Calculated properties

AlEt3 adsorbed on fluorinated monoclinic HfO2(-111), with 18.3 F per nm² (coverage 0.76 per nm², intact) was studied in r2SCAN+rVV10 (remark: not checked against measurements; partly dissociated, with a bond stretched by over 18%; counts from the monomer, though the vapour can be largely dimers; the surface is metastable, as it has a lower form; a bond of the surface opens), where its adsorbate binding energy Eb (more negative = stronger binding) equals -1.26 eV.

HNEtMe adsorbed on amorphous SiO2 with 4.1 OH per nm² (undissociated, 0.69 molecules/nm²) was studied in ωB97M-V//r2SCAN+rVV10 (remark: the same calculation in r2SCAN+rVV10 missed its lab check; one small patch, and a learned potential made the glass; the surface is metastable, as it has a lower form; at best metastable, as a reacted form is lower in r2SCAN+rVV10), where its adsorbate binding energy Eb (more negative = stronger binding) equals -1.02 eV.